Simulation summary

Q: What does r²SCAN give for Ca<sub>2</sub>LaGeN (P4/mmm)?
A: The volume per atom is 23 Å³/atom.

Q: What does r²SCAN give for ZrTi<sub>2</sub>Ga<sub>2</sub> (P4/mbm)?
A: The volume per atom is 17 Å³/atom.

Task: estimate the r²SCAN result for La<sub>2</sub>RhPdP<sub>2</sub>O<sub>2</sub> (P-4m2).
Answer: volume per atom 18 Å³/atom

Task: estimate the r2SCAN+rVV10 result for C<sub>13</sub>H<sub>14</sub>AgF<sub>3</sub>N<sub>2</sub>O<sub>5</sub>S (P-1).
Answer: volume per atom 10 Å³/atom

Task: estimate the r²SCAN result for Y<sub>2</sub>Mg<sub>3</sub>Cu (R-3m).
Answer: volume per atom 23 Å³/atom

Task: estimate the r²SCAN result for VRh<sub>6</sub>Pt (P4/mmm).
Answer: volume per atom 14 Å³/atom

Q: What does r²SCAN give for Y4Ru3Rh (P4/mmm)?
A: The volume per atom is 20 Å³/atom.

Task: estimate the r2SCAN+rVV10 result for Ta3WSe2S6 (Imm2).
Answer: volume per atom 20 Å³/atom

Q: What does r²SCAN give for Pd<sub>8</sub>Ga<sub>2</sub>Te (Immm)?
A: The volume per atom is 16 Å³/atom.

Task: estimate the r2SCAN+rVV10 result for C12H12N2OS (P21).
Answer: volume per atom 10 Å³/atom

Q: What does r²SCAN give for TiFe<sub>5</sub> (Cmmm)?
A: The volume per atom is 12 Å³/atom.

Q: What does r²SCAN give for Li<sub>3</sub>ScAs<sub>2</sub> (P-3m1)?
A: The volume per atom is 16 Å³/atom.